Computed values

Co2Pd4Si3 (Amm2, orthorhombic) (NM calculation) was studied in DFT (PBEsol), where its volume per atom equals 12.8 Å³/atom.